DFT results

Task: estimate the DFT-PBEsol result for GaAlBa6O10 in I-42m, no. 121.
Answer: longitudinal speed of sound in a polycrystal 4.554 km/s, transverse speed of sound in a polycrystal 2.441 km/s and elastic Debye temperature 318.6 K

Q: What does PBEsol+D3(BJ)-ATM give for AlGaBAs3 in Imm2, no. 44?
A: The longitudinal speed of sound in a polycrystal is 5.752 km/s, the transverse speed of sound in a polycrystal is 3.304 km/s and the elastic Debye temperature is 409.4 K.